{"compound": "monoclinic CoIr2NiSi4", "space_group": "Pm", "system": "-1% biaxial strain in the (001) plane", "method": "PBE", "volume [Å³/atom]": 13}
{"compound": "rhombohedral ordered Y3Sc0.5Ga0.5N4", "space_group": "R-3m", "method": "r2SCAN", "volume [Å³/atom]": 14}